Calculated properties

BaSrPt8B2 (P6/mmm) was studied in r²SCAN, where its reflectance at 450 nm equals 48 %, its reflectance at 550 nm equals 54 %, its reflectance at 633 nm equals 56 % and its reflectance at 650 nm equals 56 %.